Computed values

TaV4Mn5 [P4/mmm] | r2SCAN | magnitude of the V spin magnetic moment with spin-orbit coupling: 1.95 μ_B
LiMnUS4 [Imma] | r2SCAN | magnitude of the Mn spin magnetic moment with spin-orbit coupling: 4.26 μ_B | magnitude of the U spin magnetic moment with spin-orbit coupling: 1.26 μ_B | total spin magnetization with SOC: 5.93 μB per formula unit
K3AgPu2O9 [P-3m1] | r2SCAN+U | magnitude of the Pu spin magnetic moment with spin-orbit coupling: 1.30 μ_B
LuPu2O4 [Fd-3m] | r2SCAN+U | magnitude of the Pu spin magnetic moment with spin-orbit coupling: 4.51 μ_B | total spin magnetization with SOC: 10.71 μB per formula unit
Li4Sc3PuSe8 [R-3m] | r2SCAN | magnitude of the Pu spin magnetic moment with spin-orbit coupling: 4.56 μ_B | total spin magnetization with SOC: 4.85 μB per formula unit
ScAm6O12 [R-3] | r2SCAN | magnitude of the Am spin magnetic moment with spin-orbit coupling: 4.82 μ_B | total spin magnetization with SOC: 32.02 μB per formula unit
CuCm2O4 [I4/mmm] | r2SCAN | magnitude of the Cu spin magnetic moment with spin-orbit coupling: 0.37 μ_B | magnitude of the Cm spin magnetic moment with spin-orbit coupling: 6.12 μ_B
Na3Ce3PaS8 [R-3m] | r2SCAN+rVV10 | magnitude of the Ce spin magnetic moment with spin-orbit coupling: 0.99 μ_B | magnitude of the Pa spin magnetic moment with spin-orbit coupling: 0.77 μ_B | total spin magnetization with SOC: 3.90 μB per formula unit
Ca2PuO4 [Pbam] | r2SCAN | magnitude of the Pu spin magnetic moment with spin-orbit coupling: 3.33 μ_B
VPt12Ga3 [P4/mmm] | r2SCAN | magnitude of the V spin magnetic moment with spin-orbit coupling: 1.27 μ_B
Hf3Mn2Ru [Cmmm] | r2SCAN | magnitude of the Hf spin magnetic moment with spin-orbit coupling: 0.16 μ_B | total spin magnetization with SOC: 2.18 μB per formula unit
Cd3MnI8 [R-3m] | r2SCAN+U+rVV10 | magnitude of the Mn spin magnetic moment with spin-orbit coupling: 4.64 μ_B
CsEuTe3O8 [P-1] | r2SCAN | magnitude of the Eu spin magnetic moment with spin-orbit coupling: 5.94 μ_B | total spin magnetization with SOC: 5.98 μB per formula unit
BiMnO4 [I41/a] | r2SCAN+U | magnitude of the Mn spin magnetic moment with spin-orbit coupling: 1.59 μ_B
Bi3OsO7 [P21] | r2SCAN | magnitude of the Os spin magnetic moment with spin-orbit coupling: 1.07 μ_B
Rb3PuSb2Te6 [C2/m] | r2SCAN+rVV10 | magnitude of the Pu spin magnetic moment with spin-orbit coupling: 4.80 μ_B